Formula; Space group; Case; Method; Remark; E_form [eV]
Ba₄Cu₃O₆Se; No. 229; neutral V_O defect, 28-atom cell, from the pure elements; r²SCAN; -; 2.80
Mg₃AgIn₁₂; No. 123; neutral Ag_Mg defect (site 2 of 2), 32-atom cell, from the pure elements; HSE06; doubtful: it includes the strain energy of another functional's geometry; 0.37
MnAu₁₄Ge; No. 38; neutral V_Au defect (site 6 of 7), 32-atom cell, from the pure elements; r²SCAN; -; 0.48
Sr2CaPt7Si2; C2/m; neutral Pt vacancy (site 2 of 3), 36-atom cell, from the pure elements; r²SCAN; -; 2.22
InGa3Al2As6; P1; neutral Li interstitial, 36-atom cell, from the pure elements; PBEsol; -; 0.17
AlF₃; No. 221; neutral Heᵢ defect, 64-atom cell, Al-rich; r²SCAN; -; 0.13
ZrCoZnIn; No. 216; neutral Cᵢ defect, 32-atom cell, from the pure elements; r²SCAN+rVV10; doubtful: it includes the strain energy of another functional's geometry; 1.27
CsNaSe; P4/nmm; neutral Na vacancy, 24-atom cell, from the pure elements; vdW-DF-cx; doubtful: it includes the strain energy of another functional's geometry; 2.67